Simulation summary

[r2SCAN+rVV10] KTl3Np2Te6 (C2/m): Vzz at the K nucleus = -1.18 ×10²¹ V/m², ηQ(K) = 0.55, size of the K NMR quadrupolar coupling CQ = 1.73 MHz, frequency of the uppermost K NQR line = 0.906 MHz
[DFT (r2SCAN)] Ba6Rh2PtAg (R3): Vzz at the Ag nucleus = -4.62 ×10²¹ V/m², ηQ(Ag) = 0.00
[r2SCAN+rVV10] trigonal Br6 Cs1 In1 Th1 (P-31c, #163): Vzz at the Cs nucleus = 3.48 ×10²¹ V/m², ηQ(Cs) = 0.00, size of the Cs NMR quadrupolar coupling CQ = 0.289 MHz, frequency of the uppermost Cs NQR line = 0.062 MHz, Vzz at the In nucleus = 3.48 ×10²¹ V/m², ηQ(In) = 0.00
[r2SCAN+rVV10] Cs3Sn2I2Br5 (I4/mmm): Vzz at the Sn nucleus = -1.87 ×10²¹ V/m², ηQ(Sn) = 0.00, Vzz at the I nucleus = 19.3 ×10²¹ V/m², ηQ(I) = 0.00, size of the I NMR quadrupolar coupling CQ = 321 MHz, frequency of the uppermost I NQR line = 96.3 MHz
[DFT (r2SCAN)] ScMgPt2Al2 (P-3m1): Vzz at the Sc nucleus = -1.38 ×10²¹ V/m², ηQ(Sc) = 0.00, size of the Sc NMR quadrupolar coupling CQ = 7.36 MHz, frequency of the uppermost Sc NQR line = 1.58 MHz, Vzz at the Mg nucleus = -0.48 ×10²¹ V/m², ηQ(Mg) = 0.00
[DFT (r2SCAN)] orthorhombic Pd1 Rh5 Sc6 (Immm, #71): Vzz at the Pd nucleus = -0.36 ×10²¹ V/m², ηQ(Pd) = 0.52, size of the Pd NMR quadrupolar coupling CQ = 5.68 MHz, frequency of the uppermost Pd NQR line = 1.63 MHz
[DFT (r2SCAN)] triclinic Hf15 O32 Si1 (P1, #1): Vzz at the Si nucleus = 2.18 ×10²¹ V/m², ηQ(Si) = 0.61
[r2SCAN+U] hexagonal F12 Na5 V3 (P-62m, #189): Vzz at the V nucleus = 4.19 ×10²¹ V/m², ηQ(V) = 0.38, size of the V NMR quadrupolar coupling CQ = 5.27 MHz, frequency of the uppermost V NQR line = 1.11 MHz
[r2SCAN+U] MgFe2O5 (Cmcm): Vzz at the Mg nucleus = -0.77 ×10²¹ V/m², ηQ(Mg) = 0.32, size of the Mg NMR quadrupolar coupling CQ = 3.71 MHz, frequency of the uppermost Mg NQR line = 1.09 MHz, Vzz at the Fe nucleus = 1.67 ×10²¹ V/m², ηQ(Fe) = 0.75
[r2SCAN+rVV10] orthorhombic Bi4 Ca1 In1 (Cmcm, #63): Vzz at the Ca nucleus = -0.72 ×10²¹ V/m², ηQ(Ca) = 0.89, size of the Ca NMR quadrupolar coupling CQ = 0.714 MHz, frequency of the uppermost Ca NQR line = 0.140 MHz, Vzz at the In nucleus = 10.6 ×10²¹ V/m², ηQ(In) = 0.50
[DFT (r2SCAN)] rhombohedral F6 Pb1 Pt1 (R-3m, #166): Vzz at the Pb nucleus = -1.84 ×10²¹ V/m², ηQ(Pb) = 0.00, Vzz at the F nucleus = 20.8 ×10²¹ V/m², ηQ(F) = 0.31
[DFT (r2SCAN)] BaZnO2 (R-3m): Vzz at the Ba nucleus = 9.56 ×10²¹ V/m², ηQ(Ba) = 0.00, size of the Ba NMR quadrupolar coupling CQ = 54.6 MHz, frequency of the uppermost Ba NQR line = 27.3 MHz, Vzz at the Zn nucleus = -21.4 ×10²¹ V/m², ηQ(Zn) = 0.00
[DFT (r2SCAN)] orthorhombic Fe3 Mn1 (Imm2, #44): Vzz at the Mn nucleus = 2.42 ×10²¹ V/m², ηQ(Mn) = 0.64, size of the Mn NMR quadrupolar coupling CQ = 19.3 MHz, frequency of the uppermost Mn NQR line = 5.42 MHz
[r2SCAN+rVV10] monoclinic In1 Sc1 Se3 Zn1 (P21/m, #11): Vzz at the Zn nucleus = -2.15 ×10²¹ V/m², ηQ(Zn) = 0.74, size of the Zn NMR quadrupolar coupling CQ = 6.34 MHz, frequency of the uppermost Zn NQR line = 1.75 MHz, Vzz at the Sc nucleus = 0.87 ×10²¹ V/m², ηQ(Sc) = 0.03
[DFT (r2SCAN)] tetragonal Pd4 Si4 Sr1 (I4/m, #87): Vzz at the Sr nucleus = 7.33 ×10²¹ V/m², ηQ(Sr) = 0.00, size of the Sr NMR quadrupolar coupling CQ = 54.0 MHz, frequency of the uppermost Sr NQR line = 9.00 MHz, Vzz at the Pd nucleus = 7.88 ×10²¹ V/m², ηQ(Pd) = 0.33
[DFT (r2SCAN)] orthorhombic P1 Ru1 W1 (Pnma, #62): Vzz at the W nucleus = -16.4 ×10²¹ V/m², ηQ(W) = 0.28, Vzz at the Ru nucleus = -2.76 ×10²¹ V/m², ηQ(Ru) = 0.66, size of the Ru NMR quadrupolar coupling CQ = 30.7 MHz, frequency of the uppermost Ru NQR line = 8.58 MHz
[DFT (r2SCAN)] orthorhombic Rh4 Ru1 V1 (Cmmm, #65): Vzz at the V nucleus = 0.48 ×10²¹ V/m², ηQ(V) = 0.46, size of the V NMR quadrupolar coupling CQ = 0.609 MHz, frequency of the uppermost V NQR line = 0.128 MHz, Vzz at the Ru nucleus = -2.96 ×10²¹ V/m², ηQ(Ru) = 0.28
[r2SCAN+U] tetragonal Ac1 Cu2 La3 O8 (P4mm, #99): Vzz at the Ac nucleus = -18.4 ×10²¹ V/m², ηQ(Ac) = 0.00
[DFT (r2SCAN)] Ra2CaReO6 (Fm-3m): Vzz at the Ra nucleus = 0.00 ×10²¹ V/m², Vzz at the Ca nucleus = 0.00 ×10²¹ V/m², Vzz at the Re nucleus = 0.00 ×10²¹ V/m², Vzz at the O nucleus = 1.83 ×10²¹ V/m², ηQ(O) = 0.00, size of the O NMR quadrupolar coupling CQ = 1.13 MHz
[DFT (r2SCAN)] tetragonal Rh2 V1 Zn1 (P4/mmm, #123): Vzz at the V nucleus = 0.49 ×10²¹ V/m², ηQ(V) = 0.00, size of the V NMR quadrupolar coupling CQ = 0.622 MHz, frequency of the uppermost V NQR line = 0.133 MHz, Vzz at the Rh nucleus = -4.95 ×10²¹ V/m², ηQ(Rh) = 0.06
[r2SCAN+rVV10] Ba8P5H (I-4): Vzz at the H nucleus = -0.038 ×10²¹ V/m², ηQ(H) = 0.00, size of the H NMR quadrupolar coupling CQ = 0.0026 MHz, frequency of the uppermost H NQR line = 0.002 MHz
[DFT (r2SCAN)] orthorhombic ordered Hf0.5Ti0.5Si2 (Amm2, #38): Vzz at the Hf nucleus = 1.30 ×10²¹ V/m², ηQ(Hf) = 0.67, size of the Hf NMR quadrupolar coupling CQ = 106 MHz, frequency of the uppermost Hf NQR line = 21.6 MHz, Vzz at the Ti nucleus = -0.77 ×10²¹ V/m², ηQ(Ti) = 0.41
[DFT (r2SCAN)] rhombohedral C1 In1 Nb2 (R-3m, #166): Vzz at the Nb nucleus = 2.88 ×10²¹ V/m², ηQ(Nb) = 0.00, size of the Nb NMR quadrupolar coupling CQ = 22.3 MHz, frequency of the uppermost Nb NQR line = 3.72 MHz, Vzz at the In nucleus = -23.7 ×10²¹ V/m², ηQ(In) = 0.00
[DFT (r2SCAN)] tetragonal Hf2 Mg1 Ti1 (P4/mmm, #123): Vzz at the Mg nucleus = -1.71 ×10²¹ V/m², ηQ(Mg) = 0.00, size of the Mg NMR quadrupolar coupling CQ = 8.24 MHz, frequency of the uppermost Mg NQR line = 2.47 MHz, Vzz at the Hf nucleus = -3.19 ×10²¹ V/m², ηQ(Hf) = 0.00